First-principles data

[r²SCAN] amorphous InGaZnO_x (In/Ga/Zn molar ratio 5/1/3), O atom (bonded to 2 In and 2 Zn; 2.98 Å from the defect) at interstitial H (charge -1; as H on metal; nearest metals Zn at 1.7 Å, In at 1.9 Å, Zn at 2.6 Å, In at 3.2 Å and In at 3.3 Å) (remark: not checked against measurements; a learned potential made the glass; usually not the lowest form at this charge; includes a lasting rearrangement of the glass; without the cell's charged background, about 0.2 eV higher per unit of positive charge; with the core hole its sign may differ): initial-state O 1s core-level binding energy shift relative to the O average in the defect-free film = -0.12 eV, initial-state ΔBE(O 1s) vs. the same atom without the defect = -0.03 eV